r2SCAN+D3(BJ) run on H3OBr (space group R3m) finished: lattice parameter along the a axis = 5.033 Å; vs experiment: a = 5.058 Å (single crystal, 91 K, hexagonal axes, X-ray diffraction)
r2SCAN run on Cs2NaAuF6 (space group I4/mmm), oxygen-for-fluorine substitution (O(F)) (6-fold site), substitution level 1/18 finished: lattice parameter along the a axis = 6.061 Å, c = 9.903 Å, average distance from the dopant site to its nearest neighbor = 1.881 Å, relative change in volume per atom = 0.150 %